Calculations on HoBiIn2O6 (Pmc21) with r2SCAN yield a ΔHf of -2.19 eV per atom.
With r2SCAN+rVV10, we obtain for Pb4MgSe5 (C2/m, monoclinic) a ΔHf of -0.80 eV per atom.
With r2SCAN, we obtain for Co2Ni7Si3 (P4/mmm, tetragonal) a ΔHf of -0.38 eV per atom.
With r2SCAN, we obtain for ScPSe (Pnma, orthorhombic) a ΔHf of -1.41 eV per atom.
With r2SCAN+rVV10, we obtain for ZnBe3Se4 (Amm2) a ΔHf of -0.89 eV per atom.
Calculations on CdTe2 (Pnnm) with r2SCAN+rVV10 yield a ΔHf of -0.26 eV per atom.
Calculations on Tl10Sr12O17 (C2/m, monoclinic) with HSE06 yield a ΔHf of -1.89 eV per atom.
With r2SCAN+U, we obtain for YCuO2 (I4_1/amd, tetragonal) a ΔHf of -2.59 eV per atom.
Calculations on TaNbC (Pnma) with r2SCAN yield a ΔHf of -0.66 eV per atom.
Calculations on KNa10Al11O22 (Cm, monoclinic) with r2SCAN yield a ΔHf of -2.78 eV per atom.
With r2SCAN, we obtain for Bi2Hf35Sn11O96 (P2, monoclinic) a ΔHf of -3.21 eV per atom.
With r2SCAN, we obtain for Sc2Ti3O9 (C2/c, monoclinic) a ΔHf of -3.49 eV per atom.
Calculations on VCr2B4 (Immm) with r2SCAN yield a ΔHf of -0.58 eV per atom.
Calculations on CaPt4O5 (I4/m, tetragonal) with r2SCAN+rVV10 yield a ΔHf of -0.48 eV per atom.
Calculations on Sc2WO6 (P4_2/mnm, tetragonal) with r2SCAN+U yield a ΔHf of -3.20 eV per atom.
With r2SCAN, we obtain for AlHfF7 (P2_1/c, monoclinic) a ΔHf of -3.98 eV per atom.